- zinc- and silicon-codoped wurtzite Al0.75Sc0.25N, with 2.08% and 2.08% of cation sites occupied, respectively, stress-free, one quasi-random Al34Sc12SiZnN48 cell, lowest unconstrained path found for polarization reversal in 48 formula units: HSE06 on r2SCAN+rVV10 geometries computed band gap (at the transition state) 4.08 eV
- sphalerite-type AlN with Cr occupying 41.7% of the cation sublattice, stress-free, one quasi-random Al28Cr20N48 cell: LDA (remark: the same calculation in HSE06 missed its lab check; an electronic state is unsure; a structure has almost no gap, so the k-mesh may be too coarse) computed band gap (counting any defect levels) 0.00 eV